compound  symmetry  theory  remark  ΔH_mix relative to WRhNi₄ (F4̄3m) and WIrNi₄ (F4̄3m) [meV atom⁻¹]
W₄Ir₃RhNi₁₆  P4̄3m, #215  SG4  doubtful: it includes the strain energy of another functional's geometry  0.324